DFT results

optB88-vdW on rev-vdW-DF2 geometries run on bare tetragonal SrTiO3(001), SrO-ended, ordered monolayer of the thiol C18H38S (R-SH → RS* + H*, R = octadecyl, H* on a surface anion) (remark: this kind of calculation missed its lab check; at one density or more, protons moved, so the layer isn't quite the equation's product) finished: packing density with the lowest energy per molecule (out of 3.3 and 4.95) = 3.30 molecules/nm²
r²SCAN run on amorphous InGaZnO_x (In/Ga/Zn molar ratio 2/1/2), In atom (bonded to 5 O; 3.28 Å from the defect) at an O vacancy (charge +2; the missing O was bonded to 2 In, 1 Ga and 1 Zn; nearest metals Ga at 1.6 Å, Zn at 1.9 Å, In at 2.5 Å, In at 2.7 Å and In at 3.3 Å) (remark: not checked against measurements; a learned potential made the glass; includes a lasting rearrangement of the glass; without the cell's charged background, about 0.2 eV higher per unit of positive charge; with the core hole its sign may differ) finished: initial-state In 1s binding-energy shift (relative to its element's mean in the defect-free film) = 0.17 eV, initial-state In 1s binding-energy shift (relative to the same atom without the defect) = 0.12 eV
rev-vdW-DF2 run on ZnF2/Pt(111) adsorption system finished: zero-point energy change on adsorption = 0 eV, net Bader charge on the adsorbate = -0.20 e, work function change on adsorption (one adsorbate per 1.29 nm²) = 0.79 eV, highest harmonic wavenumber of the adsorbate = 605 cm-1
r2SCAN + harmonic transition-state theory run on near-interface Si dangling bond with one Ge and two Si back-bonds under HfO2/SiO2 on Si-strained Si0.5Ge0.5(001), 0.6 Å into the Si0.5Ge0.5 from interface 4, the lower (001) face of Si0.5Ge0.5 against SiO2, total charge +1, reaction: Si-H + H on an anion → bare Si + H2 (remark: one path at one site in one model; the reactants have a lower arrangement; only H's modes are counted; no tunnelling; the same calculation in HSE06 missed its lab check) finished: kinetic isotope effect on the forward rate, hydrogen over deuterium (at 125 °C) = 3.6, kinetic isotope effect on the forward rate, hydrogen over deuterium (at 400 °C) = 2.3